crystal & case & functional & remark & result \\
\hline
the aqueous cleavage of the Al-O bond of AlF2(H2O)-OAl(OH)2(H2O) (a cluster model of Al2O3) by H2O2 (keeping its O-O bond) & 3 further explicit waters, etchant at 1 mol/L, a path on which the metal first binds the new group & PBE0-D3(BJ)/SMD//B3LYP-D4 & this method missed its lab check; the metal has fewer neighbors than in many solids, so may react far more easily than its film; the metal may hold too few waters; ωB97M-V's barriers on metals are below measured ones; forms with a further bridge, which can be much lower, were left out & largest free energy barrier at 25 °C measured from the reactants or any preceding minimum 62.3 kJ/mol; per-bond log10 TST rate (rate in s⁻¹) for 1 M etchant at T = 25 °C 1.9 \\
aqueous-phase scission of the molybdenum–oxygen bond in MoO₂(OH)-OMoO₂OH (a molecular model for MoO₃) by the HF₂⁻ ion & 6 additional explicit waters, etchant concentration 1 mol L⁻¹, via initial coordination of the entering ligand to the metal, not the lowest route located & ωB97M-V/SMD//B3LYP-D4 & this method missed its lab check; the metal has fewer neighbors than in many solids, so may react far more easily than its film; the metal may hold too few waters; ωB97M-V's barriers on metals are below measured ones; forms with a further bridge, which can be much lower, were left out & largest free energy barrier at 25 °C measured from the reactants or any preceding minimum 32.8 kJ/mol \\
hydrolytic cleavage of the Si-C bond in aqueous SiF₃-CH₃ (a cluster representing a low-k OSG dielectric) & associative mechanism, in pure water, 6 extra water molecules treated explicitly & ωB97M-V/SMD//B3LYP-D4 & this method missed its lab check & largest free energy barrier at 25 °C measured from the reactants or any preceding minimum 145.3 kJ/mol; base-10 logarithm of the per-bond Eyring rate (s⁻¹) in neat water at 25 °C -12.7 \\
aqueous oxidation of the Ge-Ge bond of GeH3-GeH3 (a cluster model of germanium) by ClO⁻ & concerted oxidation with 3 additional explicit waters, etchant concentration 1 mol L⁻¹ & PBE0-D3(BJ)/SMD//B3LYP-D4 & this method missed its lab check; only the oxidant's O transfer was searched, and its Cl transfer may be much faster; ωB97M-V's barriers for Ge and SiGe are far above those from measured etch rates & largest free energy barrier at 25 °C measured from the reactants or any preceding minimum 115.8 kJ/mol; per-bond log10 TST rate (rate in s⁻¹) for 1 M etchant at T = 25 °C -7.5 \\
the aqueous cleavage of the Si-N bond of Si(OSiH3)(NH2)2-NHSiH3 (a cluster model of silicon oxynitride) by H2PO4⁻ & 3 further explicit waters, etchant at 1 mol/L, associative path & r2SCAN-D4/SMD//B3LYP-D4 & this method missed its lab check; ωB97M-V's Si-N barriers are far below those from measured etch rates & largest free energy barrier at 25 °C measured from the reactants or any preceding minimum 31.1 kJ/mol; per-bond log10 TST rate (rate in s⁻¹) for 1 M etchant at T = 25 °C 7.3 \\
aqueous-phase reaction TaO(OH)₂-OTaO(OH)₂ + H2C2O4 breaking the Ta-O bond (cluster model of Ta₂O₅) & 3 added explicit waters, c(etchant) = 1 mol/L, via initial addition of the new group to the metal & ωB97M-V/C-PCM//B3LYP-D4 & this method missed its lab check; the metal has fewer neighbors than in many solids, so may react far more easily than its film; the metal may hold too few waters; ωB97M-V's barriers on metals are below measured ones; forms with a further bridge, which can be much lower, were left out & largest free energy barrier at 25 °C measured from the reactants or any preceding minimum 76.4 kJ/mol; per-bond log10 TST rate (rate in s⁻¹) for 1 M etchant at T = 25 °C -0.6 \\
aqueous oxidation of the Si-B bond of SiF3-BH3⁻ (a cluster model of boron-doped silicon) by peracetic acid & 3 additional explicit water molecules, 1 M etchant, single-step oxidation, alternative to the lowest pathway found & PBE0-D3(BJ)/SMD//B3LYP-D4 & this method missed its lab check & largest free energy barrier at 25 °C measured from the reactants or any preceding minimum 102.5 kJ/mol \\
cleavage by aqueous HCl of the Ge–N bond in a GeF₃-NHGe(OH)₃ cluster modeling the oxidized surface of germanium nitride & associative mechanism, not the lowest pathway located, 3 additional explicit waters, preformed etchant complex at 1 mol/L & LC-ωPBE-D3(BJ)/SMD//B3LYP-D4 & this method missed its lab check; rough, as a constrained structure stands in for a saddle & largest free energy barrier at 25 °C measured from the reactants or any preceding minimum 51.5 kJ/mol \\
reaction in which OH⁻ cleaves the Zr–N bond of ZrF₃-NH₂, a model fragment of an oxidised zirconium nitride surface, in an aqueous medium & explicit solvation by 3 extra waters, 1 molar etchant, hydrolytic mechanism & DLPNO-CCSD(T)/CBS//B3LYP-D4 plus ωB97M-V/SMD solvation & this method missed its lab check; the metal has fewer neighbors than in many solids, so may react far more easily than its film; the metal may hold too few waters; ωB97M-V's barriers on metals are below measured ones & largest free energy barrier at 25 °C measured from the reactants or any preceding minimum 51.2 kJ/mol; per-bond log10 TST rate (rate in s⁻¹) for 1 M etchant at T = 25 °C 3.8 \\
cleavage of the Si–O bond by aqueous F⁻ in the Si(OH)₂F-OSi(OH)₃ cluster model of SiO₂ & with 6 extra explicit water molecules and 1 M etchant, via an associative route & LC-ωPBE-D3(BJ)/SMD//B3LYP-D4 & this method missed its lab check & largest free energy barrier at 25 °C measured from the reactants or any preceding minimum 63.1 kJ/mol; per-bond log10 TST rate (rate in s⁻¹) for 1 M etchant at T = 25 °C 1.7 \\
aqueous cleavage of the Ge-Si bond of Ge(OH)2-Si on an edge of a ten-atom cage cut from silicon and capped with H, as on a (100) face, with Si elsewhere (a cluster model of SiGe) by water & associative reaction in pure water with 3 more waters included explicitly, alternative to the lowest route found & ωB97M-V/C-PCM//B3LYP-D4 & this method missed its lab check; ωB97M-V's barriers for Ge and SiGe are far above those from measured etch rates & largest free energy barrier at 25 °C measured from the reactants or any preceding minimum 138.3 kJ/mol \\
aqueous-phase scission of the silicon–oxygen bond in Si(OSiH₃)(OH)₂-OSiH₃ (a molecular model for SiO₂) by the OH⁻ ion & with 2 extra explicit water molecules and 1 M etchant, via an associative route & PBE0-D3(BJ)/SMD//B3LYP-D4 & this method missed its lab check & largest free energy barrier at 25 °C measured from the reactants or any preceding minimum 61.4 kJ/mol; per-bond log10 TST rate (rate in s⁻¹) for 1 M etchant at T = 25 °C 2.0 \\